With DFT-LDA, we obtain for In2AlBO6 (R32, #155) (remark: doubtful: it includes the strain energy of another functional's geometry) an energy of mixing from InBO3 and InAlO3 in the R-3c structure of 78.32 meV/atom.